ordered Mg0.5Zn0.5Te0.125Se0.625S0.25 (I-42m) by r²SCAN => ε_misfit for the best simple lattice match to GaAs(001) without symmetry breaking 2.3 %
TaW3 (Fm-3m), (110) facet by r²SCAN => γ_surf 3.38 J m⁻²
cubic Co2FeAl(100)/tetragonal barium orthostannate (001) contact by r2SCAN+rVV10 with HSE06 band edges (remark: this method failed a lab check: a barrier's change between two metals on one substrate) => n-type Schottky barrier 0.644 eV, p-type Schottky barrier 3.78 eV
La2ScAlO6 (I4/m) by evGW0 => calculated energy band gap 5.69 eV
cubic scandium fluoride (110)/orthorhombic molybdenum trioxide (100) stack by r2SCAN+rVV10 with HSE06 band edges => VBO (ScF3 relative to MoO3) -1.69 eV, CBO (ScF3 relative to MoO3) 3.90 eV
ML antimony telluride contacted by zirconium silicon selenide by r2SCAN+rVV10 with HSE06 band edges (remark: this method failed a lab check: a barrier's change between two contacts, against spectra) => n-type Schottky barrier 0.322 eV, p-type Schottky barrier 0.412 eV
orthorhombic calcium zirconate (010)/tetragonal hafnium oxide (001) by r2SCAN+rVV10 => W_sep 1.91 J m⁻², minimum interfacial distance 2.05 Å, interface dipole -1.91 eV
WSeTe/PtSSe van der Waals heterostructure by HSE06 with r2SCAN's spin-orbit shift => calculated bandgap of PtSSe 2.11 eV, calculated bandgap of WSeTe 1.49 eV
hexagonal osmium(10-10)/cubic hafnium nitride (100), fit 2 by r2SCAN+rVV10 => W_sep 3.95 J m⁻², minimum interfacial distance 2.29 Å, contact potential difference Φ(Os) − Φ(HfN) 2.95 eV
In0.625Ga0.375As0.9375P0.0625/InP0.75As0.25 heterojunction, coherently strained to (001)-oriented InP by HSE06 + spin-orbit coupling => CBO (InP0.75As0.25 relative to In0.625Ga0.375As0.9375P0.0625) 0.237 eV, VBO (In0.625Ga0.375As0.9375P0.0625 relative to InP0.75As0.25) 0.261 eV, calculated bandgap of In0.625Ga0.375As0.9375P0.0625 0.595 eV, calculated bandgap of InP0.75As0.25 1.09 eV
Fm-3m Cu(111) on Fm-3m Ir(110), fit 4 by r2SCAN+rVV10 => W_sep 4.17 J m⁻², minimum interfacial distance 2.40 Å, contact potential difference Φ(Cu) − Φ(Ir) -0.167 eV
Im-3m Mo(111) on P63mc MgTe(10-10) by r2SCAN+rVV10 (remark: this method failed a lab check: work of separation) => W_sep 1.74 J m⁻²